When a Ga atom (neighbours O at 1.80, 1.85, 1.87 and 1.99 Å; nearest metal Zn at 2.86 Å; 2.53 Å from the defect) at an O vacancy (charge +2; the missing O was bonded to 1 In, 1 Ga and 1 Zn; nearest metals In at 1.8 Å, Zn at 2.1 Å, Ga at 2.5 Å, Zn at 2.8 Å and Zn at 3.1 Å) in amorphous InGaZnO4 of low density (5.24 g/cm³) is calculated with LAK on r2SCAN geometries (remark: such values missed their lab check; a learned potential made the glass; includes a lasting rearrangement of the glass), the quadrupole coupling C_Q of ⁷¹Ga is 33.8 MHz and the field-gradient asymmetry η is 0.60.